Simulation summary

We ran BEEF-vdW on BaSr3Sn2S8 in C2, #5 and found that its formation energy referenced to the Ama2 phases of Sr2SnS4 and Ba2SnS4 is 0.866 meV per atom.